Calculated properties

cubic PdAl2 (No. 225), +3.6% biaxial strain in the (001) plane by PBEsol → density of states within about 0.2 eV of the Fermi energy 0.393 states/eV per atom, mean Fermi velocity ⟨vF⟩ 10.24 10⁵ m/s, E_strain 19.41 meV atom⁻¹, average in-plane stress (σxx + σyy)/2 (tensile > 0) 4.942 GPa
tetragonal HfNi6Al (No. 123) by r²SCAN → density of states within about 0.2 eV of the Fermi energy 0.716 states/eV per atom
tetragonal LuScZnIn (No. 139), +3% biaxial strain in the (110) plane by optB88-vdW → density of states within about 0.2 eV of the Fermi energy 0.797 states/eV per atom
trigonal Ta2Si3C5 (No. 156), -2.25% uniaxial strain along [0001] by rSCAN → density of states within about 0.2 eV of the Fermi energy 0.262 states/eV per atom
TaRu3Al2 (P4/mmm), on the lattice of TaRu3In2 by HSE06 → density of states within about 0.2 eV of the Fermi energy 0.259 states/eV per atom
tetragonal RuPt2Li (No. 123) by PBEsol → density of states within about 0.2 eV of the Fermi energy 0.904 states/eV per atom, mean Fermi velocity ⟨vF⟩ 3.922 10⁵ m/s, G_VRH 93.83 GPa, E_VRH 229.7 GPa, elastic stiffness c11 411.9 GPa, elastic stiffness c12 54.81 GPa
L12 TaRh3, -1.2% uniaxial strain along [001] by HISS+SOC → density of states within about 0.2 eV of the Fermi energy 0.291 states/eV per atom, mean Fermi velocity ⟨vF⟩ 7.466 10⁵ m/s, E_strain 2.184 meV atom⁻¹, uniaxial stress (tension positive) -4.166 GPa
Ca2Mg3Al (R-3m) by r²SCAN → density of states within about 0.2 eV of the Fermi energy 0.578 states/eV per atom, free-carrier plasma energy averaged over all directions 4.744 eV, bare in-plane plasma frequency ωp,ab 4.424 eV, Drude ħω_p (c-axis component) 5.326 eV, orientation-averaged ρλ product 14.44 10⁻¹⁶ Ω m², basal-plane ρλ 15.93 10⁻¹⁶ Ω m²